Simulation summary

| crystal | system | method | remark | result |
|---|---|---|---|---|
| β-Si₃N₄(0001) with mixed NH₂ (6.0 per nm²) and NH (6.0 per nm²) termination | reaction N-H* + Sb(NMe2)3 → N-Sb(NMe2)2* + HNMe2 (first ligand exchange), 1.50 nm² cell | r2SCAN+rVV10 | - | R(H-N) in the transition-state geometry, new bond 1.23 Å; R(Sb-N) in the transition-state geometry, new bond 2.49 Å; TS bond length of the N–H bond that is cleaved 1.38 Å; TS bond length of the Sb–N bond that is cleaved 2.22 Å; lower bound on the imaginary vibrational wavenumber of the transition state 1060 1/cm |
| (101)-oriented alpha-cristobalite SiO₂ with a silanol number of 4.9 OH/nm2 (all single silanols) | reaction In-O-H* + Zr(NMe2)4 → In-O-Zr(NMe2)3* + HNMe2 (next cycle's ligand exchange; following O-H* + InMe3 → O-InMe2* + CH4 and then O-InMe2* + H2O → O-InMe(OH)* + CH4 and then O-InMe(OH)* + H2O → O-In(OH)2* + CH4; the grafted In is bonded to one O and one OH of the surface), 1.63 nm² cell | r2SCAN+rVV10 | the starting surface has a lower form | saddle-point distance R(H···N) of the bond formed in the reaction 1.50 Å; saddle-point distance R(Zr···O) of the bond formed in the reaction 2.14 Å; TS bond length of the scissile O-H bond 1.10 Å; TS bond length of the scissile Zr-N bond 2.21 Å; lower bound for the imaginary frequency ν‡ at the saddle point 549 1/cm |